Computed values

r²SCAN gives CaAg2O2 (I41/amd) a hole mass (harmonic mean over directions) of 0.541 m_e.
GGA-PBEsol gives Sr2PbSnO6 (P4/mmm) a volume of 14 Å³ per atom.
HSE06@PBE gives CdZnTe2 (P3m1) (+2% (0001) biaxial strain) a calculated band gap of 1.4 eV.
LDA predicts that BiTaTe4 (P-6m2) has a density of states within about 0.2 eV of the Fermi level of 0.866 states/eV per atom.
HSE predicts that a sheet of MoSSe (remark: doubtful: the step to a band edge, which was taken from another method's bands, may not hold here) has a calculated band gap of 0.0 eV.
MACE-MPA-0 (machine-learned potential) predicts that SiGe (I-4m2) ([110] axis strained uniaxially by +1%) has a volume of 22 Å³ per atom.
GGA-PBE predicts that Sm2Co12Ni9B6 (Fm-3m) has a lattice constant a of 10.70 Å.
GGA-PBEsol gives a sheet of As2S3 (-1% in-plane uniaxial strain perpendicular to the shortest lattice vector) (remark: without LO-TO splitting) a top optical phonon of 400 cm⁻¹.